## a-InGaZnO4, O atom (bonded to 2 In and 2 Zn; 3.18 Å from the defect) at an O vacancy (charge +2; the missing O was bonded to 1 Ga and 3 Zn; nearest metals Zn at 2.1 Å, Zn at 2.1 Å, Ga at 2.1 Å, Zn at 2.3 Å and Ga at 3.1 Å)
LAK on r²SCAN geometries results
remark: such values missed their lab check; a learned potential made the glass
quadrupole coupling C_Q of ¹⁷O: -1.16 MHz